Computed values

## 4H-SiC(11̄00) with an overlayer of SiO₂, Si atom (bonded to 3 C at 1.85 to 1.92 Å; 1.9 Å from the defect's centre; 5.6 Å into the 4H-SiC from the interface) at a C vacancy (charge 0; 5.6 Å into the 4H-SiC from the interface) in a stack
PBEsol ΔSCF on HSE06 geometries results
remark: atoms' shifts narrowly missed their lab check; one small model of the interface; the frozen core made Si's shifts 12% too large in test molecules
EB(Si 2p) − ⟨EB⟩(Si 2p inside defect-free 4H-SiC): -0.51 eV
initial-state Si 2p CLS vs. the mean line of the defect-free 4H-SiC interior: 0.04 eV
Si 2p final-state shift with respect to the mean line in the interior of pristine 4H-SiC: -0.55 eV